Sc2Ba3O5F2 (space group I4mm, #107)
functional: HSE
computed least direct gap: 5.40 eV
computed band gap with spin-orbit coupling: 5.16 eV
density: 5.46 g/cm³
energy above competing phases: 46 meV/atom

TaAg2RbTe4 (space group I-42m, #121)
functional: HSE
computed least direct gap: 0.51 eV
computed band gap with spin-orbit coupling: 0.47 eV

HfSc2HgS6 (space group C2/m, #12)
functional: HSEsol
computed least direct gap: 2.18 eV
computed band gap with spin-orbit coupling: 2.16 eV
density: 4.48 g/cm³
energy above competing phases: 36 meV/atom

VLi2Cl6 (space group R-3, #148)
functional: HSE
computed least direct gap: 2.26 eV

BaNbCN (space group Cmce)
functional: r²SCAN
computed least direct gap: 0.70 eV
computed band gap with spin-orbit coupling: 0.57 eV

AuYTe2 (space group P3m1, #156)
functional: HSE
computed least direct gap: 1.09 eV
computed band gap with spin-orbit coupling: 0.88 eV

Nb4O11 (space group P1, #1)
functional: HSE
computed least direct gap: 3.72 eV
computed band gap with spin-orbit coupling: 3.55 eV

AgMo2O7 (space group P-1)
functional: r2SCAN+U
computed least direct gap: 0.80 eV

AgAlF6 (space group R-3)
functional: HSE
computed least direct gap: 3.28 eV
computed band gap with spin-orbit coupling: 2.88 eV

Cu2Ba3LiSe2SF3 (space group Pmmn, #59)
functional: HSE
computed least direct gap: 3.00 eV
computed band gap with spin-orbit coupling: 2.94 eV
density: 5.38 g/cm³
energy above competing phases: 10 meV/atom

InAgGeS4 (space group Pna2_1, #33)
functional: HSE
computed least direct gap: 2.61 eV

AlGaYGdO6 (space group P-1, #2)
functional: HSE
computed least direct gap: 6.85 eV
density: 6.83 g/cm³
energy above competing phases: 31 meV/atom

InAg3F6 (space group R-3, #148)
functional: HSE
computed least direct gap: 2.73 eV

IrGa2Bi3O9 (space group P-1, #2)
functional: HSE06+D3
computed least direct gap: 2.11 eV
computed band gap with spin-orbit coupling: 1.90 eV
density: 8.64 g/cm³
energy above competing phases: 113 meV/atom

GaCuCs2P2 (space group P4_2/m, #84)
functional: r²SCAN
computed least direct gap: 1.22 eV

LiNbO2 (space group P63/mmc)
functional: HSE
computed least direct gap: 2.40 eV